Compound, Symmetry, Case, Functional, Remark, Result
Sn6GeSi3, P1, "neutral Si vacancy (next to 1 Ge and 3 Si), 30-atom cell", DFT-HSE06, doubtful: a label or description may not fit the structure that was computed, average DOS within approximately ±0.4 eV of the Fermi level 0.207 states/eV per atom
Cs₂TeCl₄I₂, I4/mmm, -, DFT-HSE06, -, computed largest spacing between adjacent energy levels near the Fermi level 2.482 eV; computed energy separation between the highest filled and lowest empty states 2.482 eV
HgMgTe₂, R3m, -, PET-OMAD-S (machine-learned potential), -, mean atomic volume 33.9 Å3/atom
PtNi₃O₆, R3, "cobalt dopant on a nickel site (site 3 of 3), 1 in 12", DFT-PBEsol, -, energy of substitution -0.37 eV
nickel selenite, Pnma, -, DFT-HSE06, not the ground state, lattice parameter a 5.902 angstrom; lattice constant b 7.543 angstrom; cell parameter along the c axis 4.950 angstrom; density ρ 5.596 g/cm3; average nearest-neighbour interatomic distance 1.787 angstrom; minimum interatomic distance 1.712 angstrom
Pt₂CuAl, P4/mmm, "neutral helium at an interstitial site, 32-atom cell, from the pure elements", DFT-r2SCAN, -, defect formation enthalpy ΔHf 4.34 eV
V15W, Cmmm, "neutral V vacancy (site 1 of 7), 32-atom cell, W-rich", PET-OMAD-S (machine-learned potential), -, defect formation enthalpy ΔHf 2.41 eV
HfSn₂GeO₈, Immm, "neutral oxygen vacancy (next to 1 Ge, 1 Hf and 1 Sn), 24-atom cell", DFT-HSE06, -, computed largest spacing between adjacent energy levels near the Fermi level 2.899 eV; computed energy separation between the highest filled and lowest empty states 2.899 eV
Si₄Ge₃Sn, Pmm2, "neutral germanium vacancy (site 1 of 2), 32-atom cell, from the pure elements", MACE-MPA-0 (machine-learned potential), -, defect formation enthalpy ΔHf 1.18 eV
TaMoFe₄, P3̄m1, "(101̄0) face, 4.0 Å film", DFT-PBEsol, -, average DOS within approximately ±0.2 eV of the Fermi level 1.309 states/eV per atom; spin polarization near the Fermi level -34.59 %; maximum spin magnetic moment on a single atom 2.287 μB
Zr₃FeAl₃Si₂, P6̄2m, "(101̄0) face, 5.7 Å film", PBEsol+DMFT, -, largest lasting magnetic moment of any d shell in the paramagnetic regime 0.227 μB; instantaneous d-shell moment (maximum over sites) 1.698 μB; quasiparticle mass enhancement factor m*/mb 1.086
Sc₄AgZn₂Al, R3̄m, "(101̄0) face, 6.8 Å film", r2SCAN+SOC, -, average DOS within approximately ±0.2 eV of the Fermi level 0.937 states/eV per atom